Computed values

EtOH adsorbed on α-cristobalite SiO2(101) with 4.9 Si-CH3 per nm², coverage 0.61 per nm², intact
functional: ωB97M-V//r²SCAN+rVV10
remark: not checked against measurements
adsorption energy, negative when adsorption is favourable: -0.44 eV

CF₂ on CH₃-terminated Si(111), all top-layer Si dangling bonds capped by CH₃, coverage 0.87 per nm², intact
functional: ωB97M-V//r²SCAN+rVV10
remark: not checked against measurements; at best metastable, as a reacted form is lower in r2SCAN+rVV10
adsorption energy, negative when adsorption is favourable: -0.13 eV